Simulation summary

crystal; symmetry; system; functional; remark; result
monoclinic HfO2; P21/c; C on O's site next to Mg on Hf's site, charge +1, spin 1/2, on the O site with 3 Hf at a mean 2.08 Å, about C1 symmetry, nucleus: Hf with 6 O at 2.03 to 2.23 Å and 1 C at 2.40 Å, 2.4 Å from the atom with the most spin; PBEsol on HSE06 geometries; -; Voronoi atomic spin population ρ 0.050 electrons
HfZrO4; Pc; Y on Zr's site next to a vacancy of O, polar orthorhombic phase, Hf and Zr in alternate (001) planes, charge +2, spin 1/2, on the O site with 1 Hf and 2 Zr at a mean 2.11 Å, about C1 symmetry, nucleus: Hf with 7 O at 2.05 to 2.22 Å, 2.14 Å from the atom with the most spin; PBEsol on HSE06 geometries; -; Voronoi atomic spin population ρ -0.012 electrons
4H-SiC; P63mc; Ru on Si's site, 4H polytype, charge +1, spin 1/2, on the hexagonal site of Si, about C1 symmetry, nucleus: Si with 4 C at 1.87 to 1.92 Å, 3.1 Å from the atom with the most spin; r2SCAN on HSE06 geometries; sensitive to the k-mesh; Voronoi atomic spin population ρ 0.019 electrons
hafnon (HfSiO4); -; complex of a Si vacancy and a Ti substitutional on Hf (V_Si–Ti_Hf), charge -1, spin 1/2, about C2v symmetry, nucleus: Si with 4 O at 1.62 to 1.64 Å, 3.36 Å from the atom with the most spin, mean of 2 alike; DFT-HSE06; -; Voronoi atomic spin population ρ 0.000 electrons
MgO; Fm-3m; Ni on Mg's site, charge -1, spin 1/2, about D2h symmetry, nucleus: Ni with 6 O at 2.15 to 2.26 Å, part of the defect and with the most spin; PBEsol on HSE06 geometries; not a gapped ground state in this method; Voronoi atomic spin population ρ 0.920 electrons
hexagonal La2O3; P-3m1, trigonal; complex of a Zr substitutional on La and a F substitutional on O (Zr_La–F_O), charge +1, spin 1/2, on the O site with 6 La at a mean 2.73 Å, about C1 symmetry, nucleus: F with 5 La at 2.62 to 2.92 Å and 2 O at 2.95 to 3.00 Å, part of the defect, 3.32 Å from the atom with the most spin; PBEsol on HSE06 geometries; -; Voronoi atomic spin population ρ 0.004 electrons
beta-Si3N4; -; Ir substitutional on Si (Ir_Si), charge -1, spin 1, about Cs symmetry, nucleus: Si with 4 N at 1.67 to 1.79 Å, 2.8 Å from the atom with the most spin; DD-PBE0 on HSE06 geometries; the ground state is unsure; Voronoi atomic spin population ρ 0.004 electrons
m-ZrO2; -; W substitutional on Zr (W_Zr), charge -1, spin 3/2, about C1 symmetry, nucleus: W with 6 O at 2.03 to 2.23 Å, part of the defect and with the most spin; DD-PBE0 on HSE06 geometries; -; Voronoi atomic spin population ρ 2.207 electrons
zinc-blende GaAs; F-43m; Ga on As's site next to Ga on As's site, charge 0, spin 1, about Cs symmetry, nucleus: Ga with 3 As at 2.44 to 2.52 Å and 1 Ga at 2.56 Å, 2.56 Å from the atom with the most spin, mean of 2 alike; PBEsol on HSE06 geometries; "the ground state is unsure; not a gapped ground state in this method"; Voronoi atomic spin population ρ 0.028 electrons
diamond (C); -; substitutional Se dopant (Se_C), charge -1, spin 1/2, about Cs symmetry, nucleus: Se with 4 C at 1.84 to 1.87 Å, part of the defect and with the most spin; DFT-HSE06; "this charge is never the stable one; probably depends on the cell's size"; "Voronoi atomic spin population ρ 0.211 electrons; s-projected spin magnetization within the atom's PAW sphere 0.003 electrons; p-orbital spin population in the atom's PAW sphere 0.122 electrons; d contribution to the site's PAW-sphere spin magnetisation 0.052 electrons"
rutile SnO2; -; complex of an interstitial H atom and a Zn substitutional on Sn (H_i–Zn_Sn), charge 0, spin 1/2, about C1 symmetry, nucleus: Sn with 6 O at 2.05 to 2.08 Å, 4.8 Å from the atom with the most spin; r2SCAN on HSE06 geometries; -; Voronoi atomic spin population ρ 0.000 electrons
c-Si; -; complex of a substitutional Zn dopant and a substitutional Se dopant (Zn_Si–Se_Si), charge +1, spin 1/2, about Cs symmetry, nucleus: Si with 1 Zn at 2.33 Å and 3 Si at 2.33 to 2.34 Å, 4.0 Å from the atom with the most spin; PBEsol on HSE06 geometries; probably depends on the cell's size; Voronoi atomic spin population ρ 0.009 electrons